First-principles data

- Al on Hf's site in a stack of monoclinic HfO2(001) between TiN(111) electrodes, 7.5 Å from the electrode's outer plane at interface 2, in the monoclinic HfO2, at a site bonded to 7 O, 6.3×10¹³ per cm²: LAK (remark: one site in one model; not checked against measurements) E^f with the electron chemical potential at the electrode Fermi level, referred to elemental fcc Al and hcp Hf 1.68 eV